Q: What does SG4 give for Rb2LiBi (No. 63)?
A: The enthalpy of formation is -0.36 eV/atom.

Task: estimate the rVV10 result for HfGe3S2Se6 (No. 6).
Answer: enthalpy of formation -0.40 eV/atom

Task: estimate the hybrid DFT (HSE06) result for Ag4ZrTe3S (No. 8).
Answer: computed electronic band gap 2.07 eV

Q: What does DSH give for BeZn7S5Se3 (P3m1)?
A: The computed minimum direct band gap is 3.369 eV.

Q: What does DFT (r2SCAN) give for dimanganese arsenide (No. 129) (+1% uniaxial strain along [100])?
A: The mean density of states in a window of roughly ±0.2 eV centred on EF is 0.518 states/eV per atom, the spin polarisation of the electronic states near the Fermi level is -9.07 % and the highest spin moment of any atom is 4.018 Bohr magnetons.
In experiments on unstrained Mn2As (tetragonal, P4/nmm), the ordered moment is 3.5 μB (for Mn, 290 K, Mn II site).

Task: estimate the DFT (r2SCAN) result for Cu3Ga (No. 225).
Answer: softest optical mode frequency at q = 0 (negative if unstable) 156.6 cm⁻¹

Task: estimate the DFT (r2SCAN) result for BaSrAg2As2 (No. 164).
Answer: cell volume per atom 26.3 Å^3/atom

Task: estimate the DFT (PBEsol) result for Sc4GaC2Sb (No. 187) (on the lattice of Sc4SnC2Sb) (remark: doubtful: the average over energy may be far from the value at the Fermi level itself, and can even change the other way).
Answer: mean density of states in a window of roughly ±0.2 eV centred on EF 0.420 states/eV per atom

Task: estimate the DFT (r2SCAN) result for dinickel silicide (No. 59).
Answer: mass per unit volume 7.478 g/cc, avg. NN distance rNN 2.267 Å, a-axis lattice constant 2.693 Å, b-axis lattice constant 3.756 Å, cell parameter along the c axis 6.388 Å and average nearest-neighbor distance at the 11-coordinate Si site 2.440 Å
When Ni2Si (orthorhombic, Pnma) is measured, the density is 7.23 g/cm³.

Task: estimate the DFT (PBEsol) result for zinc aluminate (No. 63).
Answer: B0 215 GPa
Experimentally, ZnAl2O4 (Fd-3m) has a bulk modulus of 201.7 GPa.

Q: What does DFT (r2SCAN) give for Ag2HgGeS4 (No. 121) (-2% biaxial strain in the (001) plane)?
A: The softest optical mode frequency at q = 0 (negative if unstable) is 21.27 cm⁻¹.

Q: What does AM05+SOC give for LiBiOSe (No. 129) (-1.5% biaxial strain in the (001) plane)?
A: The strain energy is 3.806 meV/atom and the average in-plane stress (tensile positive) is -2.304 GPa.